Calculated properties

supported In_2 cluster on the θ-TaN(0001) surface with a complete NH layer in the next N positions, before reaction with the surface
functional: RPBE
remark: the same calculation in r2SCAN+rVV10 missed its lab check; an idealized termination
energy of the heaped or upright form relative to the flat-lying form: 0.30 eV

supported Mg6 cluster on low-cristobalite SiO<sub>2</sub>(101) covered with OSiMe3 at 2.4 groups/nm² and OH at 2.4 groups/nm², before reaction with the surface
functional: rev-vdW-DF2
remark: the same calculation in r2SCAN+rVV10 missed its lab check; may include a change of the surface itself; an atom lies within the surface; rests on an intact structure that is metastable against reacting with the surface; the flat form isn't level
energy of the heaped or upright form relative to the flat-lying form: -0.61 eV

a 3-atom Mg cluster on bare monoclinic HfO2(-111), unreacted with the surface
functional: r2SCAN+rVV10
remark: this method missed its lab check
energy of the heaped or upright form relative to the flat-lying form: 0.69 eV

cluster of 6 antimony atoms on a (0001)-oriented 4H-SiC substrate passivated with one H per uppermost Si atom, before reaction with the surface
functional: GGA-PBEsol
remark: the same calculation in r2SCAN+rVV10 missed its lab check; the flat form isn't level
energy of the heaped or upright form relative to the flat-lying form: -1.97 eV

Pt_5/TiC(100) (clean surface), before reaction with the surface
functional: RPBE
remark: the same calculation in r2SCAN+rVV10 missed its lab check; a larger cell may hold a lower, longer shape
energy of the heaped or upright form relative to the flat-lying form: -0.65 eV

Fe_2/MgO(100) (clean surface), before reaction with the surface
functional: GGA-PBEsol
remark: the same calculation in r2SCAN+rVV10 missed its lab check; the heaped form may be barely stable, or a saddle
energy of the heaped or upright form relative to the flat-lying form: 0.66 eV

a 6-atom Re cluster on a free monolayer of MoS2, with one top S in 16 missing, unreacted with the surface
functional: r2SCAN+rVV10
remark: this method missed its lab check; the flat form isn't level
energy of the heaped or upright form relative to the flat-lying form: -1.69 eV

adsorbed Pd4 cluster on the basal plane of monolayer 1T-PtSe<sub>2</sub>, before reaction with the surface
functional: r2SCAN+rVV10
remark: this method missed its lab check
energy of the heaped or upright form relative to the flat-lying form: 0.29 eV

a 5-atom Re cluster on Ti(0001), unreacted with the surface
functional: GGA-PBEsol
remark: the same calculation in r2SCAN+rVV10 missed its lab check; the program warned about an electronic state; the slab's magnetism may be an artefact
energy of the heaped or upright form relative to the flat-lying form: 1.93 eV

supported Rh_6 cluster on bare m-ZrO<sub>2</sub>(-111), before reaction with the surface
functional: rev-vdW-DF2
remark: the same calculation in r2SCAN+rVV10 missed its lab check
energy of the heaped or upright form relative to the flat-lying form: -1.40 eV

Pd_4/RuO<sub>2</sub>(110) (clean surface), before reaction with the surface
functional: GGA-PBEsol
remark: the same calculation in r2SCAN+rVV10 missed its lab check; the slab's magnetism may be an artefact
energy of the heaped or upright form relative to the flat-lying form: 0.55 eV

Mo_6/IrO<sub>2</sub>(110) (clean surface), before reaction with the surface
functional: RPBE
remark: the same calculation in r2SCAN+rVV10 missed its lab check; may include a change of the surface itself; a larger cell may hold a lower, longer shape; rests on an intact structure that is metastable against reacting with the surface; the thin slab distorts
energy of the heaped or upright form relative to the flat-lying form: -0.50 eV

adsorbed Au5 cluster on the basal plane of monolayer 1T-SnS<sub>2</sub>, before reaction with the surface
functional: GGA-PBEsol
remark: the same calculation in r2SCAN+rVV10 missed its lab check; the flat form isn't level
energy of the heaped or upright form relative to the flat-lying form: -0.41 eV